DFT results

With HISS, we obtain for the (001) face of cubic titanium zinc oxide (Ti3Zn2O) in P4132, cubic (8.4 Å thin film) an average DOS within approximately ±0.2 eV of the Fermi level of 0.376 states/eV per atom.